First-principles data

SrAu10In [Pmmm, #47] by DFT (r2SCAN) -> computed band gap 0.00 eV
FeScO3 [P63/mmc] by r²SCAN+U -> volume 11.3 Å³/atom
V2O3F3 [C2, #5] by r²SCAN+U shifted to the HSE06 gap -> refractive index at 589 nm (along b) 1.99, refractive index at 589 nm (at 51° from a) 2.07, refractive index at 589 nm (at 36° from c) 2.85
La8ZnGa2 [C2/m] by DFT (r2SCAN) -> resistivity times mean free path along worst axis 35.7 ×10⁻¹⁶ Ω m²
IrPd4Al5 [P4/mmm, #123] by DFT (r2SCAN) -> nearest neighbours (Ir–Al) 2.61 Å, nearest neighbours (Pd–Al) 2.63 Å
La4Sn2Si [C2/m, #12] by DFT (r2SCAN) -> magnetic moment 0.21 μB/atom
RbNaTa2O6 [P4/mmm] by DFT (r2SCAN) -> hole mass (in the ab plane) 2.0 m_e, hole mass (along c) 2.2 m_e
NaEu2O3 [Immm, #71] by DFT (r2SCAN) -> formation energy -2.83 eV/atom
Na4CeTb3S8 [R-3m, #166] by r²SCAN shifted to the HSE06 gap -> refractive index at long wavelengths 2.06, electronic permittivity 4.25, refractive index at 589 nm 2.12, birefringence at long wavelengths 0.100, birefringence at 589 nm 0.114, Abbe number 25
Ra2Eu(BO3)2 [C2/m] by DFT (r2SCAN) -> formation energy -2.97 eV/atom
Ti4PdC2 [Cmcm, #63] by DFT (r2SCAN) -> nearest neighbours (Ti–C) 2.11 Å, nearest neighbours (Ti–Pd) 2.51 Å
Sc2Rh2Al [Immm, #71] by DFT (r2SCAN) -> shear modulus 38.9 GPa, Young's modulus 106 GPa, Poisson ratio 0.37, density 6.12 g/cm³, hydrostatic bulk modulus 131 GPa, universal anisotropy index 1.9